Calculated properties

Q: What does HSE06 give for the (010) surface of Ca6PdAu5 (space group Cmmm) (22.6 Å film) (remark: doubtful: it includes the strain energy of another functional's geometry)?
A: The surface formation energy is 0.63 J/m2.

Q: What does r2SCAN give for MgScRhPd (110) (space group F-43m) (6.7 Å film)?
A: The surface formation energy is 1.48 J/m2.

Q: What does HSE06 give for V5Cr4 (100) (space group I4/mmm) (8.7 Å film) (remark: doubtful: it includes the strain energy of another functional's geometry)?
A: The surface formation energy is 3.65 J/m2.

Task: estimate the r2SCAN+D3(BJ) result for tetragonal YNbO4 (001) (space group I4_1/a) (13.6 Å film).
Answer: surface formation energy 1.21 J/m2

Q: What does rigid-ion Morse (force field) give for Ni4ZnO5 (001) (space group Immm) (14.6 Å film) (remark: not the ground state)?
A: The surface formation energy is 2.07 J/m2.

Task: estimate the HISS result for the (110) surface of Ir3Rh5 (space group P4/mmm) (5.7 Å film) (remark: doubtful: it includes the strain energy of another functional's geometry).
Answer: surface formation energy 3.13 J/m2

Q: What does BLYP give for Sr4PbS5 (110) (space group I4/m) (20.0 Å film) (remark: doubtful: it includes the strain energy of another functional's geometry)?
A: The surface formation energy is 0.57 J/m2.

Task: estimate the LDA result for the (110) surface of In2SbSe (space group P4/mmm) (11.9 Å film) (remark: doubtful: it includes the strain energy of another functional's geometry).
Answer: surface formation energy 0.38 J/m2

Task: estimate the EAM (force field) result for TiAl5 (010) (space group C2/m) (12.8 Å film).
Answer: surface formation energy 0.93 J/m2

Task: estimate the EAM (force field) result for FeNi5 (101) (space group P4/mmm) (11.9 Å film).
Answer: surface formation energy 2.01 J/m2

Task: estimate the MACE-MPA-0 (machine-learned potential) result for the (010) surface of Cs4PtO4 (space group C2/m) (13.2 Å film).
Answer: surface formation energy 0.39 J/m2

Q: What does PBEsol give for NiSn3 (0001) (space group P6_3/m) (7.9 Å film)?
A: The surface formation energy is 0.70 J/m2.

Q: What does PET-OMAD-S (machine-learned potential) give for V5Sn (100) (space group Cmmm) (6.5 Å film)?
A: The surface formation energy is 2.18 J/m2.

Q: What does PBEsol+D3 give for monoclinic NaSbS2 (001) (space group C2/c) (8.5 Å film) (remark: doubtful: it includes the strain energy of another functional's geometry)?
A: The surface formation energy is 0.44 J/m2.

Q: What does HSE06 give for La3Mn2N5 (010) (space group Immm) (7.5 Å film) (remark: not the ground state; doubtful: it includes the strain energy of another functional's geometry)?
A: The surface formation energy is 1.13 J/m2.

Q: What does HISS give for ordered Sn0.5Ge0.5Se0.5Te0.5 (010) (space group Cc) (12.6 Å film) (remark: doubtful: it includes the strain energy of another functional's geometry)?
A: The surface formation energy is 0.16 J/m2.

Task: estimate the r2SCAN+SOC result for Zr2AuAl2 (100) (space group P4/mbm) (19.7 Å film) (remark: doubtful: it includes the strain energy of another functional's geometry).
Answer: surface formation energy 1.91 J/m2

Q: What does CHGNet 0.3.0 (machine-learned potential) give for HfMnO4 (010) (space group P2/c) (5.1 Å film) (remark: not the ground state)?
A: The surface formation energy is 0.77 J/m2.

Task: estimate the HISS result for SrAuBiSe3 (010) (space group P2_1/m) (12.2 Å film) (remark: doubtful: it includes the strain energy of another functional's geometry).
Answer: surface formation energy 0.18 J/m2

Task: estimate the SevenNet-0 (machine-learned potential) result for FeCo2Pt3Ni2 (110) (space group P4mm) (5.7 Å film).
Answer: surface formation energy 2.02 J/m2

Task: estimate the PBEsol result for BaCaHgBi2 (010) (space group Cmc2_1) (9.3 Å film).
Answer: surface formation energy 0.49 J/m2

Q: What does r2SCAN+SOC give for AuAg4In (100) (space group C2/m) (8.7 Å film) (remark: doubtful: it includes the strain energy of another functional's geometry)?
A: The surface formation energy is 0.94 J/m2.

Q: What does PBEsol give for Y3Pd2Al (110) (space group P4/mmm) (7.3 Å film)?
A: The surface formation energy is 1.20 J/m2.

Task: estimate the r2SCAN result for Zr2IrZn (010) (space group P2_1/m) (4.3 Å film).
Answer: surface formation energy 1.81 J/m2

Task: estimate the r2SCAN result for the (001) surface of CuIrS2 (space group C2/m) (12.2 Å film).
Answer: surface formation energy 0.84 J/m2

Q: What does PET-OMat-S (machine-learned potential) give for CaMgAg5 (100) (space group I-4m2) (3.5 Å film)?
A: The surface formation energy is 0.85 J/m2.

Task: estimate the PET-OMat-S (machine-learned potential) result for VNi2Ga (100) (space group I4/mmm) (3.9 Å film).
Answer: surface formation energy 1.71 J/m2

Q: What does LDA give for the (110) surface of Ta3WMn2 (space group P4/mmm) (8.7 Å film) (remark: doubtful: it includes the strain energy of another functional's geometry)?
A: The surface formation energy is 3.38 J/m2.

Q: What does r2SCAN give for In2Al2NP3 (11-20) (space group P3m1) (9.6 Å film)?
A: The surface formation energy is 0.71 J/m2.

Task: estimate the MACE-MPA-0 (machine-learned potential) result for the (10-10) surface of TaRu5 (space group P-62m) (12.3 Å film).
Answer: surface formation energy 2.83 J/m2

Q: What does PBEsol give for V2O3 (11-20) (space group R-3) (9.5 Å film)?
A: The surface formation energy is 1.18 J/m2.

Q: What does optB88-vdW give for ordered Cd0.4Hg0.4Zn0.2S (010) (space group Cm) (6.1 Å film) (remark: doubtful: it includes the strain energy of another functional's geometry)?
A: The surface formation energy is 0.51 J/m2.